* CuMg30NiO32 in P4/mmm: r2SCAN+U energy above the ground-state hull 9 meV atom⁻¹, density 3.81 g/cm³
* YIr<sub>3</sub>Al<sub>2</sub> in #191: r2SCAN meta-GGA ρλ along the worst axis 30.2 ×10⁻¹⁶ Ω m²
* PbEuI<sub>4</sub> in #12: r2SCAN+rVV10 energy separation between the spin-up and spin-down valence band maxima 2.32 eV, opposite-spin conduction band edge above the CBM 0.02 eV
* YNi4Au3O12 in Im-3: r2SCAN+U average partial charge on yttrium by Bader partitioning 2.29 e, average partial charge on nickel by Bader partitioning 1.46 e, average partial charge on gold by Bader partitioning 1.27 e, average partial charge on oxygen by Bader partitioning -0.99 e
* Sr<sub>3</sub>Pd<sub>2</sub>P<sub>3</sub> in #63: r2SCAN meta-GGA n(Pd 4d) per atom summed over filled states 9.4, centroid of the occupied Pd 4d PDOS (E<sub>F</sub> = 0) -3.02 eV, n(P 3p) per atom summed over filled states 4.3, centroid of the occupied P 3p PDOS (E<sub>F</sub> = 0) -2.79 eV
* Ag<sub>6</sub>ZnAl<sub>3</sub> in #11: r2SCAN meta-GGA plasma frequency ω<sub>p</sub> 6.25 eV, RMS Fermi velocity 9.51 ×10⁵ m/s, resistivity–mean free path product (ρλ) 12.7 ×10⁻¹⁶ Ω m², smallest principal plasma frequency 5.49 eV, maximum Drude plasma frequency 7.12 eV, product of bulk resistivity and mean free path (ρ<sub>0λ</sub>) along the optimal axis 9.79 ×10⁻¹⁶ Ω m²
* Ta<sub>2</sub>Mo in #63: r2SCAN meta-GGA first-neighbor distance r(Ta–Mo) 2.71 Å
* LiHgCl<sub>3</sub> in #36: r2SCAN+rVV10 conduction-band mass along the layers 0.46 m0, electron effective mass m<sub>n</sub>* (density of states) 0.51 m0, conduction band effective density of states N<sub>c</sub> at 300 K 9.1e+18 per cm³, energy difference between the first and second conduction bands 1.31 eV, m<sub>h</sub>* 3.0 m0, in-plane hole effective mass 2.4 m0
* Ba<sub>6</sub>Ge<sub>2</sub>NF in #14: r2SCAN+rVV10 elastic modulus c<sub>11</sub> 60.3 GPa, elastic modulus c<sub>12</sub> 26.8 GPa, elastic modulus c<sub>13</sub> 24.3 GPa, elastic modulus c<sub>22</sub> 52.4 GPa, elastic modulus c<sub>23</sub> 19.4 GPa, elastic modulus c<sub>33</sub> 63.2 GPa
* CaAg<sub>2</sub> in #74: r2SCAN meta-GGA σ<sub>abs</sub>/V for a small spherical nanoparticle in water at λ = 400–700 nm 32 μm²/μm³, σ<sub>abs</sub>/V for a small spherical nanoparticle in water at λ = 700–1350 nm 5.8 μm²/μm³
* V<sub>5</sub>Fe<sub>4</sub>Ru in #123: r2SCAN meta-GGA CIELAB lightness 76, a* value 1, b* (CIELAB color) -3, colour coordinate C* (CIELAB) 3
* Sc<sub>2</sub>Mg<sub>3</sub>Fe<sub>2</sub> in #65: r2SCAN meta-GGA E<sub>f</sub> -0.01 eV atom⁻¹